Computed values

Compound	Symmetry	System	Method	Remark	Result	observed
(100)-oriented Cd4ZnTe5 surface	No. 82	thickness t = 5.1 Å	r2SCAN+D4	-	calculated band gap Eg 1.92 eV	Cd0.8Zn0.2Te (alloy, F-43m): optical gap 1.57 eV (300 K, transmission cut-on energy, optical transmission)
CaVO2	No. 12	Nb replacing vanadium (Nb(V)), 1-in-8 replacement	BLYP	doubtful: the moment doesn't fit the electron count, so bands are partly filled on this k-mesh	total magnetization of the cell 1.476 μB; maximum site-projected spin moment 2.389 μB	-
RbBaBr3	No. 59	-	HSE	doubtful	directional harmonic mean hole mass ⟨1/mh*⟩⁻¹ 2.937 m_e	-
(100)-oriented DyCo2Si2 surface	No. 139	thickness t = 7.7 Å	GGA-PBEsol	-	density of states N(E) averaged over approximately EF ± 0.2 eV 1.865 states/eV per atom; degree of spin polarisation around EF -59.88 %; maximum site-projected spin moment 4.770 μB	-
ThSi2-type YSi2	I41/amd	(110) surface, 8.3 Å film	r²SCAN	-	mean nearest-neighbor separation 2.568 Å; vertical distance between the film's topmost and bottommost nuclei 7.129 Å; shortest interatomic distance d_min 2.342 Å	-
(100)-oriented CoPTe surface	No. 31	thickness t = 5.4 Å	PBEsol+DMFT	-	maximum long-time d-shell magnetic moment in the paramagnetic phase 0.235 μB; max. instantaneous d moment 1.383 μB; QP mass enhancement 1.308	-
Pt2Sn	I4/mmm	(100) surface, 3.9 Å film	r2SCAN+SOC	doubtful: it includes the strain energy of another functional's geometry	surface energy γ 1.48 J/m²	-
PtSbAs	No. 14	-	GGA-PBEsol	-	Debye characteristic temperature from elastic data 291.7 K	-
monoclinic ZrO2	P21/c	(001) surface, 10.4 Å film	r²SCAN	-	electron affinity 3.33 eV	ZrO2 (phase not stated): electron affinity 2.5 eV
Y2Sb	No. 129	-	PET-MAD-S 1.6 (machine-learned potential)	-	mean atomic volume 28.5 A^3/atom	-
TiMoAlN	No. 186	Sb replacing Mo (SbMo), 1-in-8 replacement	r2SCAN+D3(BJ)-ATM+SOC	-	density of states N(E) averaged over approximately EF ± 0.4 eV 0.591 states/eV per atom	-
(110)-oriented Ag2CdSiS2Se2 surface	No. 42	thickness t = 14.1 Å	optPBE-vdW	-	electron affinity 5.30 eV	-
Pu2O2S	P-3m1	neutral O vacancy, 30-atom cell	GGA-PBEsol	-	total magnetization of the cell 62 μB; maximum site-projected spin moment 4.298 μB	-
(100)-oriented BaCuBiAs surface	No. 129	thickness t = 4.4 Å	GGA-PBEsol	-	calculated band gap Eg 0.00 eV	-
LaSe2	C2/m	As substituting for Se (next to 4 La and 1 Se), 1 in 16	r²SCAN	doubtful: the cells may differ in a second way, such as a distortion that only some of them made, so their differences needn't come from the stated change	energy of substitution 1.70 eV	-
(111)-oriented vacancy-ordered double perovskite Rb2HfCl6 surface	-	thickness t = 17.5 Å	HSE	-	mean nearest-neighbor separation 2.702 Å; vertical distance between the film's topmost and bottommost nuclei 14.77 Å; shortest interatomic distance d_min 2.439 Å	-
(110)-oriented MnFe2CoPt2 surface	No. 99	thickness t = 7.4 Å	rMS-RPBEl	doubtful	total magnetic moment per atom 1.59 Bohr magnetons per atom	-
Pd13B2	No. 2	C replacing B (CB), 1-in-4 replacement	GGA-PBEsol	-	energy of substitution 1.55 eV	-
(001)-oriented Y3AlSe2 surface	No. 71	thickness t = 12.7 Å	HSE12s	-	workfunction 2.69 eV	-
(11-20)-oriented RbLi2InCl6 surface	No. 148	thickness t = 9.6 Å	GGA-PBEsol	-	surface energy γ 0.22 J/m²	-
MgCr5Se8	No. 216	-	TPSS	doubtful: the average over energy may be far from the value at the Fermi level itself, and can even change the other way	density of states N(E) averaged over approximately EF ± 0.4 eV 0.292 states/eV per atom	-
(11-20)-oriented Ta4C2SbAs surface	No. 187	thickness t = 6.6 Å	r2SCAN+SOC	doubtful: it includes the strain energy of another functional's geometry	surface energy γ 2.11 J/m²	-
In5GaAl2N4P4	Pm	-	r²SCAN	-	average Ga nearest-neighbor distance 1.954 Å; average In nearest-neighbor distance 2.225 Å	-
(110)-oriented Cs2TaBr2I4 surface	No. 12	thickness t = 19.3 Å	HSE	-	density of states N(E) averaged over approximately EF ± 0.2 eV 0.398 states/eV per atom	-